We ran r²SCAN+rVV10 on BCl₃ on clean Cu(111) (associative (non-dissociative) adsorption at 1.14 nm⁻²) and found that its d_min(Cl_ads-Cu_surf) is 2.45 Å, its d_min(B_ads-Cu_surf) is 2.31 Å and its largest-magnitude change in B-Cl bond length on adsorption (signed) is 0.129 Å.

We ran r²SCAN+rVV10 on HfCp2Cl2 adsorbed on bare Cu2O(111) (associative (non-dissociative) adsorption at 0.81 nm⁻²) (remark: partly dissociated, with a bond stretched by over 18%) and found that its d_min(Cl_ads-Cu_surf) is 2.14 Å, its d_min(Hf_ads-O_surf) is 2.06 Å, its largest-magnitude change in Hf-Cl bond length on adsorption (signed) is 0.442 Å, its largest-magnitude change in Hf-C bond length on adsorption (signed) is 0.104 Å and its largest-magnitude change in C-C bond length on adsorption (signed) is -0.015 Å.